Simulation summary

[DFT (LDA)] SrCaHf2O6 (space group Imm2, #44): volume = 12.7 Å³ per atom
[PET-OMat-S+D3(BJ) (machine-learned potential)] chalcopyrite CuInSe2 (space group I-42d, #122), (001) in-plane biaxial strain of +1%, no out-of-plane cell relaxation: energy relative to the unstrained cell = 1.894 meV/atom, mean in-plane stress, positive in tension = 1.215 GPa
[DFT (PBEsol)] NiAs-type CrSb (space group P6_3/mmc, #194), (10-10) biaxial strain, ε = +3.6%: density of states within about 0.2 eV of the Fermi level = 0.574 states/eV per atom, mean Fermi velocity = 4.586 10⁵ m/s, spin polarisation near the Fermi level = 29.52 %, largest spin moment on one atom = 2.789 μB, energy relative to the unstrained cell = 20.12 meV/atom, mean in-plane stress, positive in tension = 4.590 GPa [experiment: unstrained CrSb (B8_1 (NiAs type), P63/mmc): ordered moment 2.7 μB (for Cr, given as 2S, below Neel point, neutron diffraction)]
[MACE-MPA-0 (machine-learned potential)] SrBaTi2O6 (space group Fm-3m, #225): volume = 12.7 Å³ per atom
[DFT (LDA)] HgGaSSe, sheet (remark: doubtful): work function = 6.02 eV
[CHGNet 0.3.0+D3(BJ) (machine-learned potential)] perovskite BaZrS3 (space group Pnma), +1.5% biaxial strain in the (010) plane: volume = 25.1 Å³ per atom
[DFT (LDA)] Sc3In2N5 (space group Immm, #71): hole mass (harmonic mean over directions) = 0.518 m_e
[DFT (LDA)] WC (space group P6_3mc, #186), (0001) biaxial strain, ε = +1.2%: density of states within about 0.2 eV of the Fermi level = 0.450 states/eV per atom, energy relative to the unstrained cell = 6.283 meV/atom, mean in-plane stress, positive in tension = 7.708 GPa
[MACE-MPA-0 (machine-learned potential)] CaLa2HfZn4 (space group R-3m, #166), [0001] axis strained uniaxially by -1%: energy relative to the unstrained cell = 0.589 meV/atom, uniaxial stress, positive in tension = -0.813 GPa
[PBE+D4] Al2SeS (space group P-6m2, #187): formation energy = -0.81 eV per atom
[PBE+D3(BJ)] ZrSnS4 (space group P2/m, #10): lattice constant a = 5.714 Å, lattice constant b = 3.639 Å, lattice constant c = 6.400 Å, density = 4.223 g/cm³, mean distance to the nearest neighbour = 2.555 Å, β of the conventional cell = 91.98 °
[GFN1-xTB (tight binding)] Co2PtNiSi4 (space group Pm, #6), (001) biaxial strain, ε = -1.5% (remark: doubtful: it relaxed to a cell whose proportions differ from the given one's by over 8%): volume = 13.5 Å³ per atom